[ωB97M-V/SMD//B3LYP-D4 with no outer waters] [Pb(C₃H₂O₄)(H₂O)₃] dissolved in water, distorted seesaw, singlet, ligand bound by 1 carboxyl O; ligand, in any protonation state: malonate: net atomic charge of lead from intrinsic atomic orbitals = 1.37 e, intrinsic atomic orbital charge on the malonate ligand = -1.52 e, average intrinsic atomic orbital (IAO) charge per coordinated water molecule = 0.05 e, maximum hydrogen IAO charge = 0.417 e